Simulation summary

Within GLLB-SC, ordered Hf₀.₅Zr₀.₅Br₄ (No. 3) (on the lattice of HfZrCl8) is found to have a calculated lowest direct band-gap energy E_dir of 4.196 eV. TaSiC2 (P3m1) (P3m1 order with 25% unlike pairs) was studied in PBEsol, where its enthalpy of formation equals 0.01 eV per atom. zinc-blende cadmium monosulfide (-3% biaxial strain in the (001) plane, other dimensions held) was studied in PET-OMat-S (machine-learned potential), where its total energy per atom referenced to zero strain equals 17.85 meV/atom and its half-trace of the in-plane stress tensor (compression negative) equals -3.894 GPa. Within PBEsol, BeZnS2 (P3m1) is found to have a directional harmonic mean hole mass ⟨1/mh*⟩⁻¹ of 0.547 mₑ. ordered Sn₀.₅Si₁.₅GeC (No. 156) was studied in GFN1-xTB (tight binding), where its atomic volume equals 16.5 A^3/atom. Within r2SCAN, yttrium monoaluminate (No. 8) is found to have an avg. 1NN shell distance (Y site) of 2.242 angstrom. Na₃Mn₂PdO₆ (No. 12) was studied in PBE+U, where its net magnetic moment μ equals 0.75 μ_B/atom. An atomically thin sheet of niobium(IV) selenide (on the lattice of MoSe2) was studied in PBEsol, where its density of states N(E) averaged over approximately EF ± 0.2 eV equals 0.957 states/eV per atom.